Calculated properties

We ran ωB97X-D3(BJ) on the product complex for the gas-phase silylation reaction HfF4 + Si2H6 → Hf(SiH3)F3 + SiH3F (in the singlet electronic state) and found that its r(Si–F) for the bond made in the reaction is 1.66 Å and its Mayer bond order of the Si–F bond formed in the reaction is 0.85.
We ran RPBE ΔSCF on r²SCAN+rVV10 geometries on a Co atom (bonded to 5 C and Co) of intact adsorbed dicobalt hexacarbonyl tert-butylacetylene on pristine RuAl (110) facet (surface coverage 1.00 nm⁻²) (remark: not checked against measurements; at best metastable, as a reacted form is lower; less sure for a transition metal in a compound) and found that its core-level Co 2p3/2 binding-energy shift (relative to Co bonded to 5 C and Co in gaseous CCTBA, after adding the adsorbate-free surface's work function) is -2.10 eV.